At the r²SCAN level, HfAuAl [F-43m] shows a formation energy of -0.60 eV/atom.